{"compound": "(101) face of α-cristobalite (SiO2) bearing 4.9 single silanols (≡Si–OH) per square nanometre", "system": "reaction Y-O-H* + LaCp3 → Y-O-La(C5H5)2* + CpH (next cycle's ligand exchange; following O-H* + YCp3 → O-Y(C5H5)2* + CpH and then O-Y(C5H5)2* + H2O → O-Y(C5H5)(OH)* + CpH and then O-Y(C5H5)(OH)* + H2O → O-Y(OH)2* + CpH; the grafted Y is bonded to three O and one OH of the surface), in-plane supercell area of 1.63 nm²", "method": "r2SCAN+rVV10", "remark": "not checked against measurements; a surface group had already gained or lost an atom, unlike in the equation; the starting fragment isn't quite the equation's", "initial-state adsorption energy ΔE_ads (negative if energetically favourable) [eV]": -1.98, "reaction energy with reactants and products at infinite separation [eV]": -0.24, "ΔE from infinitely separated reactants to infinitely separated products for the best of the sites tested [eV]": -0.73, "reaction energy ΔEr before product desorption, referenced to the separated reactants [eV]": -1.02, "desorption energy of the gas-phase product [eV]": 0.78}
{"compound": "AlOF in the amorphous phase", "system": "ligand transfer F* + SiCl(CH3)3 → Cl* + SiF(CH3)3, which hands Cl to a top Al atom (originally bonded to 4 F and 2 O), surface area of 1.39 nm² per cell", "method": "HSE06-D3(BJ)//r2SCAN+rVV10", "remark": "not checked against measurements; one site of one small amorphous model; the starting site has a lower form", "initial-state adsorption energy E_ads (negative values indicate binding) [eV]": -0.72, "ΔE (separated reactants → separated products) [eV]": -0.11, "ΔE from separated reactants to adsorbed products, prior to desorption [eV]": -1.42, "product desorption energy [eV]": 1.31}
{"compound": "diamond(100)-(2×1) with each dimer atom capped by one H", "system": "etch step (*C)2(*CH)CH + NF2(g) → (*C)2(*CH)C• + NHF2(g) (NF2• taking H), simulation cell of 1.01 nm²", "method": "HSE06-D3(BJ)//r2SCAN+rVV10 with a CCSD(T) cluster correction", "remark": "not checked against measurements", "binding energy of the reactant to the surface (negative if bound) [eV]": -0.09, "ΔE_rxn with reactants and products at infinite separation [eV]": 1.34}
{"compound": "5-coordinated surface site of GaF3 (01-12)", "system": "ligand transfer F* + SOCl2 → Cl* + SOFCl, which hands Cl to a top Ga atom (originally bonded to 5 F), surface area of 2.01 nm² per cell", "method": "r2SCAN+rVV10", "remark": "not checked against measurements", "initial-state adsorption energy E_ads (negative values indicate binding) [eV]": -1.42, "ΔE from separated reactants to adsorbed products, prior to desorption [eV]": -0.80}
{"compound": "Si(110), with one H on each top Si atom", "system": "etch step (*Si)(*SiH)SiBr2 + HBr(g) → (*SiH)SiBr3 + *SiH (HBr breaking the Si-Si back bond; once the site has reacted with 1 HBr), 1.25 nm² cell", "method": "HSE06-D3(BJ)//r2SCAN+rVV10 with a ωB97M-V cluster correction", "remark": "not checked against measurements", "binding energy of the reactant to the surface (negative if bound) [eV]": -0.25, "E(product) − E(separated reactants) [eV]": -2.18}
{"compound": "bare A face of InP(111) reconstructed with 2×2 periodicity", "system": "reaction AsH2C(CH3)3(g) → AsHC(CH3)3* + H* (dissociative adsorption; AsHC(CH3)3 goes to the In atom and H to the P atom) at two bonded surface atoms (bare In and bare P), A = 1.80 nm² per surface cell", "method": "r2SCAN+rVV10", "remark": "not checked against measurements", "binding energy before reaction (negative if bound) [eV]": -0.72, "energy of the product relative to the separated reactants [eV]": -0.95}
{"compound": "F/NH-terminated a-Si3N4 (4.3 F/nm², 4.3 NH/nm²)", "system": "etch step ClF3(g) → ClF2 (on a further N) + F (on the site's own Si), with none of the surface's bonds parted (the first reaction of ClF3 near the Si-N back bond of (*N)SiF3; once the site has reacted with 2 HF), one Si whose initial neighbour distances are F 1.57, F 1.58, F 1.58, N 1.67 Å, in a 1.16 nm² cell", "method": "r2SCAN+rVV10", "remark": "not checked against measurements; one patch of a glass that a learned potential made; one site of one small amorphous model; the surface is metastable, as it has a lower form", "binding energy of the reactant to the surface (negative if bound) [eV]": -1.21}
{"compound": "MgF2(110)", "system": "ligand transfer F* + SiCl3(CH3) → Cl* + SiFCl2(CH3), which hands Cl to a top Mg atom (originally bonded to 5 F), 1.58 nm² cell", "method": "ωB97M-V//r2SCAN+rVV10", "remark": "not checked against measurements", "initial-state adsorption energy E_ads (negative values indicate binding) [eV]": -0.93, "ΔE from separated reactants to adsorbed products, prior to desorption [eV]": -0.70}